HfO2 (Pca21), F on O's site next to Ti on Hf's site, charge -1, spin 1, on the O site with 3 Hf at a mean 2.10 Å, about C1 symmetry, nucleus: Hf with 7 O at 2.06 to 2.23 Å, 3.32 Å from the atom with the most spin; DD-PBE0 on HSE06 geometries (remark: the electron may be partly the host's own); spin density integrated over the atom's Voronoi cell 0.011 electrons
wurtzite gallium nitride (P6$_3$mc), fluorine–manganese complex ($\mathrm{F_{N}}$–$\mathrm{Mn_{Ga}}$), charge -1, spin 5/2, about C1 symmetry, nucleus: Mn with 3 N at 2.04 to 2.09 Å and 1 F at 2.09 Å, part of the defect and with the most spin; DD-PBE0 on HSE06 geometries; spin density integrated over the atom's Voronoi cell 4.521 electrons
baddeleyite (zirconia), lanthanum–hydrogen complex ($\mathrm{La_{Zr}}$–$\mathrm{H_{i}}$), charge -1, spin 1/2, about C1 symmetry, nucleus: Zr with 7 O at 2.04 to 2.26 Å, 3.34 Å from the atom with the most spin; PBEsol on HSE06 geometries (remark: this charge is never the stable one); spin density integrated over the atom's Voronoi cell 0.061 electrons
HfZrO$_4$ (HZO) (Pc), carbon–silicon complex ($\mathrm{C_{O}}$–$\mathrm{Si_{Hf}}$), polar orthorhombic phase, Hf and Zr in alternate (001) planes, charge +1, spin 1/2, on the O site with 2 Hf and 1 Zr at a mean 2.11 Å, about C1 symmetry, nucleus: Si with 3 O at 1.65 to 1.70 Å and 1 C at 1.85 Å, part of the defect, 1.85 Å from the atom with the most spin; r2SCAN on HSE06 geometries; spin density integrated over the atom's Voronoi cell 0.025 electrons
C-type yttrium oxide, fluorine–fluorine complex ($\mathrm{F_{O}}$–$\mathrm{F_{O}}$), charge -1, spin 1/2, about C1 symmetry, nucleus: Y with 6 O at 2.25 to 2.37 Å, 3.65 Å from the atom with the most spin; PBEsol on HSE06 geometries; spin density integrated over the atom's Voronoi cell 0.124 electrons
zinc-blende InP (F-43m), Se on P's site next to a vacancy of In, charge -1, spin 1/2, about Cs symmetry, nucleus: P with 3 In at 2.55 Å, with the most spin; DD-PBE0 on HSE06 geometries; spin density integrated over the atom's Voronoi cell 0.688 electrons
alpha-Al2O3 (R-3c), Ca on Al's site next to F on O's site, charge +2, spin 1, about C1 symmetry, nucleus: Ca with 1 F at 2.10 Å and 5 O at 2.14 to 2.28 Å, part of the defect, 4.06 Å from the atom with the most spin; DD-PBE0 on HSE06 geometries; spin density integrated over the atom's Voronoi cell 0.026 electrons
4H-silicon carbide, pair made of a substitutional vanadium impurity at the silicon site and hydrogen at an interstitial site, 4H polytype, charge -2, spin 1, on the quasi-cubic site of Si, about Cs symmetry, nucleus: V with 1 H at 1.70 Å and 4 C at 2.05 to 2.10 Å, part of the defect and with the most spin; HSE06 hybrid DFT; spin density integrated over the atom's Voronoi cell 1.822 electrons; site-projected net spin of s character (PAW sphere) 0.015 electrons; net p-electron spin within the atom's projector augmented-wave sphere 0.013 electrons; d-orbital spin population in the atom's PAW sphere 1.795 electrons